Simulation summary

beta-N4Si3, substitutional germanium impurity at the nitrogen site, charge +2, spin 1/2, on the N site with 3 Si at a mean 1.73 Å, about C1 symmetry, nucleus: N with 3 Si at 1.70 to 1.75 Å, 2.83 Å from the atom with the most spin | PBEsol on HSE06 geometries (remark: this charge is never the stable one) | ¹⁴N isotropic hyperfine coupling constant: 11.9 MHz | ¹⁴N anisotropic hyperfine constant b (A∥ = a + 2b): 5.16 MHz | ¹⁴N quadrupole coupling constant e²qQ/h: -1.66 MHz | integrated spin magnetization in the atom's Voronoi volume: 0.097 electrons